| Compound | Symmetry | System | Method | Remark | m_e* [m₀] |
|---|---|---|---|---|---|
| ScSeF | P63mc | - | r²SCAN | - | 1.76 |
| InAuMg2S4 | I-42m | biaxially strained by +3% in the (001) plane | GGA-PBEsol | - | 0.16 |
| MnMoO4 | C2/c | - | rVV10 | not the ground state | 1.82 |
| TlCsF2 | Amm2 | - | optB88-vdW | doubtful: it relaxed to a cell whose proportions differ from the given one's by over 8% | 0.49 |
| Ga2ScLuO6 | P-3 | - | GGA-PBEsol | - | 0.38 |
| Ba2GaO3Br | P4/nmm | on the lattice of Ba2InO3Br | optB88-vdW | - | 0.31 |
| IrCsS2 | R3m | - | r2SCAN+rVV10 | - | 0.49 |
| BiMgKBr6 | P312 | pressure: 3 GPa | BLYP | - | 0.79 |